Calculated properties

## 4H-SiC in No. 186, N_C-S_C associate, in its lowest form at each charge
r2SCAN results
remark: not checked against measurements
lowest principal elastic dipole moment at charge 0 (positive sign: defect expands the lattice): 9.1 eV
middle principal value of the elastic dipole tensor P_ij at q = 0 (positive = expands the crystal): 12.4 eV
highest principal component of the elastic dipole tensor, P_max (charge state 0, positive for expansion of the host): 20.4 eV

## alpha-quartz SiO2 in No. 154, C_O-C_O associate, in its lowest form at each charge
r2SCAN results
remark: the supercell may bias an open shell's anisotropy; depends on the cell's size; not checked against measurements
lowest diagonal component of the elastic dipole tensor in its principal axes, for charge state -1 and a Fermi level at the valence band edge (positive if it swells the crystal): -7.9 eV
P_2 (principal elastic dipole components ordered P_1 ≤ P_2 ≤ P_3, positive = expansive), q = -1, E_F = E_VBM: 1.3 eV
P_1 in the -1 charge state for E_F = E_v (elastic dipole principal values ordered P_1 ≥ P_2 ≥ P_3, positive for dilatation of the crystal): 4.0 eV

## ferroelectric orthorhombic HfO2, Ta_Hf-H_i associate, in its lowest form at each charge
r2SCAN results
remark: the supercell may bias an open shell's anisotropy; not checked against measurements
lowest diagonal component of the elastic dipole tensor in its principal axes, for charge state -1 and a Fermi level at the valence band edge (positive if it swells the crystal): -1.4 eV
P_2 (principal elastic dipole components ordered P_1 ≤ P_2 ≤ P_3, positive = expansive), q = -1, E_F = E_VBM: 0.3 eV
P_1 in the -1 charge state for E_F = E_v (elastic dipole principal values ordered P_1 ≥ P_2 ≥ P_3, positive for dilatation of the crystal): 11.8 eV

## alpha-Al2O3 in No. 167, Y_Al-V_O associate, in its lowest form at each charge
DD-r2SCAN results
remark: not checked against measurements
lowest diagonal component of the elastic dipole tensor in its principal axes, for charge state +2 and a Fermi level at the valence band edge (positive if it swells the crystal): 9.8 eV
P_2 (principal elastic dipole components ordered P_1 ≤ P_2 ≤ P_3, positive = expansive), q = +2, E_F = E_VBM: 14.1 eV
P_1 in the +2 charge state for E_F = E_v (elastic dipole principal values ordered P_1 ≥ P_2 ≥ P_3, positive for dilatation of the crystal): 36.7 eV

## wurtzite GaN, Cd_Ga-Sn_Ga associate, in its lowest form at each charge
DD-r2SCAN results
remark: not checked against measurements
lowest diagonal component of the elastic dipole tensor in its principal axes, for charge state +1 and a Fermi level at the valence band edge (positive if it swells the crystal): 14.1 eV
P_2 (principal elastic dipole components ordered P_1 ≤ P_2 ≤ P_3, positive = expansive), q = +1, E_F = E_VBM: 22.8 eV
P_1 in the +1 charge state for E_F = E_v (elastic dipole principal values ordered P_1 ≥ P_2 ≥ P_3, positive for dilatation of the crystal): 23.5 eV

## w-AlN, S_N-V_Al associate, in its lowest form at each charge
HSE06 results
remark: not checked against measurements
lowest diagonal component of the elastic dipole tensor in its principal axes, for charge state -1 and a Fermi level at the valence band edge (positive if it swells the crystal): 8.4 eV
P_2 (principal elastic dipole components ordered P_1 ≤ P_2 ≤ P_3, positive = expansive), q = -1, E_F = E_VBM: 16.3 eV
P_1 in the -1 charge state for E_F = E_v (elastic dipole principal values ordered P_1 ≥ P_2 ≥ P_3, positive for dilatation of the crystal): 20.3 eV

## ordered Hf0.5Zr0.5O2 in No. 7, Y_Zr-V_O associate, an ordered alloy, in its lowest form at each charge
DD-r2SCAN results
remark: the supercell may bias an open shell's anisotropy; not checked against measurements
lowest diagonal component of the elastic dipole tensor in its principal axes, for charge state +2 and a Fermi level at the valence band edge (positive if it swells the crystal): 2.1 eV
P_2 (principal elastic dipole components ordered P_1 ≤ P_2 ≤ P_3, positive = expansive), q = +2, E_F = E_VBM: 8.6 eV
P_1 in the +2 charge state for E_F = E_v (elastic dipole principal values ordered P_1 ≥ P_2 ≥ P_3, positive for dilatation of the crystal): 11.7 eV